Computed values

Compound; Symmetry; Theory; Result
C₂₄H₂₆N₄; P-1; r2SCAN+rVV10; "second-order elastic constant C44 3.9 GPa; second-order elastic constant C55 6.8 GPa; second-order elastic constant C66 4.9 GPa; second-order elastic constant C14 -0.4 GPa; second-order elastic constant C15 -0.9 GPa; second-order elastic constant C16 -0.1 GPa"
YInTeSe; R3m; r2SCAN+rVV10; "second-order elastic constant C11 59.5 GPa; second-order elastic constant C12 20.4 GPa; second-order elastic constant C13 20.2 GPa; second-order elastic constant C33 49.8 GPa; second-order elastic constant C44 14.6 GPa; second-order elastic constant C14 -1.8 GPa"
C₂₀H₂₄N₂O₁₀; P-1; r2SCAN+rVV10; "second-order elastic constant C11 55.8 GPa; second-order elastic constant C12 27.9 GPa; second-order elastic constant C13 25.2 GPa; second-order elastic constant C22 29.8 GPa; second-order elastic constant C23 18.4 GPa; second-order elastic constant C33 49.9 GPa"
intermetallic YHg₃; P6₃/mmc; DFT-r2SCAN; "second-order elastic constant C11 84.3 GPa; second-order elastic constant C12 69.5 GPa; second-order elastic constant C13 52.1 GPa; second-order elastic constant C33 116 GPa; second-order elastic constant C44 20.1 GPa"
platinum telluride PtTe₅; P2/m; r2SCAN+rVV10; "second-order elastic constant C11 60.3 GPa; second-order elastic constant C12 42.5 GPa; second-order elastic constant C13 22.4 GPa; second-order elastic constant C22 118 GPa; second-order elastic constant C23 27.0 GPa; second-order elastic constant C33 57.6 GPa"
scandium indium boride Sc₃InB₄; Pmmm; DFT-r2SCAN; "second-order elastic constant C44 142 GPa; second-order elastic constant C55 148 GPa; second-order elastic constant C66 143 GPa"
intermetallic MgTiCo₂; P4/mmm; DFT-r2SCAN; "second-order elastic constant C11 217 GPa; second-order elastic constant C12 70.8 GPa; second-order elastic constant C13 49.4 GPa; second-order elastic constant C33 187 GPa; second-order elastic constant C44 68.2 GPa; second-order elastic constant C66 98.5 GPa"
titanium vanadium aluminum carbide TiV₃Al₂C₂; P3m1; DFT-r2SCAN; "second-order elastic constant C11 347 GPa; second-order elastic constant C12 77.0 GPa; second-order elastic constant C13 97.4 GPa; second-order elastic constant C33 335 GPa; second-order elastic constant C44 148 GPa; second-order elastic constant C14 -1.6 GPa"
strontium aluminum germanide Sr₂AlGe₂; C2/m; DFT-r2SCAN; "second-order elastic constant C44 37.6 GPa; second-order elastic constant C55 27.8 GPa; second-order elastic constant C66 28.6 GPa; second-order elastic constant C15 -3.4 GPa; second-order elastic constant C25 0.5 GPa; second-order elastic constant C35 -23.6 GPa"
Y₆Sb₂Te₃Se; C2/m; r2SCAN+rVV10; "second-order elastic constant C11 153 GPa; second-order elastic constant C12 21.8 GPa; second-order elastic constant C13 26.9 GPa; second-order elastic constant C22 117 GPa; second-order elastic constant C23 66.2 GPa; second-order elastic constant C33 111 GPa"
intermetallic Ca₂NiAl₃; P6₃/mmc; DFT-r2SCAN; "second-order elastic constant C11 131 GPa; second-order elastic constant C12 28.3 GPa; second-order elastic constant C13 42.2 GPa; second-order elastic constant C33 136 GPa; second-order elastic constant C44 45.0 GPa"
CuSrP₂O₇; P2₁/c; DFT-r2SCAN; "second-order elastic constant C44 38.3 GPa; second-order elastic constant C55 47.7 GPa; second-order elastic constant C66 45.8 GPa; second-order elastic constant C15 -14.7 GPa; second-order elastic constant C25 -11.9 GPa; second-order elastic constant C35 -7.5 GPa"
barium magnesium ruthenium oxide Ba₃MgRu₂O₉; P-3m1; DFT-r2SCAN; "second-order elastic constant C11 268 GPa; second-order elastic constant C12 87.4 GPa; second-order elastic constant C13 78.2 GPa; second-order elastic constant C33 275 GPa; second-order elastic constant C44 80.5 GPa; second-order elastic constant C14 11.8 GPa"
intermetallic WFeIr₆; P4/mmm; DFT-r2SCAN; "second-order elastic constant C11 663 GPa; second-order elastic constant C12 126 GPa; second-order elastic constant C13 238 GPa; second-order elastic constant C33 552 GPa; second-order elastic constant C44 267 GPa; second-order elastic constant C66 134 GPa"
Zr8NbBi2; C2/m; DFT-r2SCAN; second-order elastic constant C46 12.7 GPa
Ag₂AsPSe₄; P1; r2SCAN+rVV10; "second-order elastic constant C11 35.0 GPa; second-order elastic constant C12 24.0 GPa; second-order elastic constant C13 17.2 GPa; second-order elastic constant C22 30.8 GPa; second-order elastic constant C23 16.3 GPa; second-order elastic constant C33 45.1 GPa"
lanthanum gold gallium selenide La₂AuGaSe₅; Cmc2₁; r2SCAN+rVV10; "second-order elastic constant C44 20.6 GPa; second-order elastic constant C55 31.5 GPa; second-order elastic constant C66 11.5 GPa"
palladium arsenide Pd₅As; C2/m; DFT-r2SCAN; "second-order elastic constant C44 63.0 GPa; second-order elastic constant C55 34.0 GPa; second-order elastic constant C66 50.1 GPa; second-order elastic constant C15 1.8 GPa; second-order elastic constant C25 16.1 GPa; second-order elastic constant C35 -2.3 GPa"
GaCu₂HoSr₂O₇; Ima2; DFT-r2SCAN; "second-order elastic constant C44 71.4 GPa; second-order elastic constant C55 50.3 GPa; second-order elastic constant C66 53.2 GPa"
Ni9Sn2Ge; P4/mmm; DFT-r2SCAN; "second-order elastic constant C11 279 GPa; second-order elastic constant C12 153 GPa; second-order elastic constant C13 152 GPa; second-order elastic constant C33 280 GPa; second-order elastic constant C44 111 GPa; second-order elastic constant C66 110 GPa"
C₈H₁₀Cd₂N₄O₁₀S; P-1; r2SCAN+rVV10; "second-order elastic constant C44 14.3 GPa; second-order elastic constant C55 10.4 GPa; second-order elastic constant C66 4.7 GPa; second-order elastic constant C14 -8.4 GPa; second-order elastic constant C15 0.4 GPa; second-order elastic constant C16 0.0 GPa"
C₁₂H₂₂Co₅O₁₄; P-1; r2SCAN+rVV10; "second-order elastic constant C44 12.0 GPa; second-order elastic constant C55 31.1 GPa; second-order elastic constant C66 18.7 GPa; second-order elastic constant C14 1.3 GPa; second-order elastic constant C15 -21.3 GPa; second-order elastic constant C16 1.7 GPa"
CuY₄SeS₂; P2/m; DFT-r2SCAN; second-order elastic constant C46 20.7 GPa
β-Ni₂P₂O₇; -; r2SCAN+U; "second-order elastic constant C11 264 GPa; second-order elastic constant C12 74.9 GPa; second-order elastic constant C13 107 GPa; second-order elastic constant C22 238 GPa; second-order elastic constant C23 134 GPa; second-order elastic constant C33 245 GPa"
intermetallic ZrSnBi; P4/nmm; r2SCAN+rVV10; "second-order elastic constant C11 155 GPa; second-order elastic constant C12 72.2 GPa; second-order elastic constant C13 46.1 GPa; second-order elastic constant C33 169 GPa; second-order elastic constant C44 50.5 GPa; second-order elastic constant C66 90.4 GPa"
WMo2; P-1; DFT-r2SCAN; "second-order elastic constant C45 -23.9 GPa; second-order elastic constant C46 0.1 GPa; second-order elastic constant C56 0.2 GPa"
ZnDyPO; R-3m; DFT-r2SCAN; "second-order elastic constant C11 209 GPa; second-order elastic constant C12 78.7 GPa; second-order elastic constant C13 57.7 GPa; second-order elastic constant C33 199 GPa; second-order elastic constant C44 56.6 GPa; second-order elastic constant C14 -4.6 GPa"
Mn5Si; Amm2; DFT-r2SCAN; "second-order elastic constant C11 158 GPa; second-order elastic constant C12 61.5 GPa; second-order elastic constant C13 73.6 GPa; second-order elastic constant C22 165 GPa; second-order elastic constant C23 66.2 GPa; second-order elastic constant C33 122 GPa"
intermetallic Sc₂Mg₂Pd₃; R-3m; DFT-r2SCAN; "second-order elastic constant C11 142 GPa; second-order elastic constant C12 74.5 GPa; second-order elastic constant C13 58.2 GPa; second-order elastic constant C33 125 GPa; second-order elastic constant C44 34.3 GPa; second-order elastic constant C14 12.1 GPa"
intermetallic YNi₂In; Pmma; DFT-r2SCAN; "second-order elastic constant C44 55.1 GPa; second-order elastic constant C55 23.0 GPa; second-order elastic constant C66 77.3 GPa"
intermetallic Sc₃Au₄Al₇; C2/m; DFT-r2SCAN; "second-order elastic constant C11 190 GPa; second-order elastic constant C12 73.3 GPa; second-order elastic constant C13 67.8 GPa; second-order elastic constant C22 203 GPa; second-order elastic constant C23 95.7 GPa; second-order elastic constant C33 166 GPa"
Mn₃O₄F₂; P-1; r2SCAN+U; "second-order elastic constant C45 19.1 GPa; second-order elastic constant C46 2.9 GPa; second-order elastic constant C56 27.5 GPa"